First-principles data

Q: What does AM05+SOC give for Sc3NiZn2 (P4/mmm)?
A: The density of electronic states g(E) within roughly 0.2 eV on either side of the Fermi level is 0.761 states/eV per atom.